Simulation summary

| Compound | Symmetry | Theory | Result |
|---|---|---|---|
| Sc2Mg2Ti | I4/mmm | r2SCAN | (ρλ)_max (worst transport axis) 41.6 ×10⁻¹⁶ Ω m² |
| C12H8MnN2Se3Sn | P-1 | r²SCAN+rVV10 | bulk elastic modulus 12 GPa |
| PdCo₂Ti | P4/mmm, No. 123 | r2SCAN | density of states at the Fermi energy 0.48 per eV per atom |
| C₄H₆NiS₆ | P2₁/c, No. 14 | r²SCAN+rVV10 | splitting of the top two valence bands 0.00 eV |
| InPdRhBa₆ | P312, No. 149 | r2SCAN | average Bader charge of Ba 0.96 e; average Bader charge of Rh -1.96 e; average Bader charge of Pd -1.66 e; average Bader charge of In -2.15 e |
| Fr2NiH4 | P42/mnm | r2SCAN | formation energy per atom -0.21 eV atom⁻¹ |
| GaS₂H | Pna2₁, No. 33 | HSE06 | calculated direct band gap 3.79 eV; calculated band gap with SOC 3.79 eV |
| Hf2TiB2 | Immm | r2SCAN | intensity reflection coefficient at 450 nm 48 %; intensity reflection coefficient at 550 nm 53 %; intensity reflection coefficient at 633 nm 51 %; intensity reflection coefficient at 650 nm 52 % |
| Y₁₃La₃ | Amm2, No. 38 | r2SCAN | formation energy per atom 0.03 eV atom⁻¹ |
| ZnSrBaGe | F4̄3m, No. 216 | r2SCAN | position of the reflectivity dip 610 nm; reflectivity at the bottom of the spectral dip 52 % |
| CdGeBi2 | I-42d | r²SCAN+rVV10 | average Bader charge of Cd 0.24 e; average Bader charge of Ge -0.05 e; average Bader charge of Bi -0.09 e |
| ZnCoTi₄ | P4/mmm, No. 123 | r2SCAN | modulus of elasticity in shear 68.5 GPa; Young's modulus 175 GPa; Poisson's ratio 0.28; volumetric mass density 5.73 g/cm^3; hydrostatic bulk modulus 130 GPa; universal anisotropy factor AU 0.95 |
| Al₂CuIr₂VTi₂ | P4̄m2, No. 115 | r2SCAN | average Bader charge of Ti 1.41 e; average Bader charge of V 0.57 e; average Bader charge of Ir -3.19 e; average Bader charge of Cu -0.51 e; average Bader charge of Al 1.75 e |
| Tl₂CsClF₂ | P2₁/m, No. 11 | r²SCAN+rVV10 | formation energy per atom -1.99 eV atom⁻¹ |
| C₁₂H₁₂FNO₃ | P1̄, No. 2 | HSE06 | calculated direct band gap 3.21 eV; calculated band gap with SOC 3.21 eV |
| CsScGe2Br8 | P-3 | r²SCAN+rVV10 | calculated energy band gap 2.75 eV |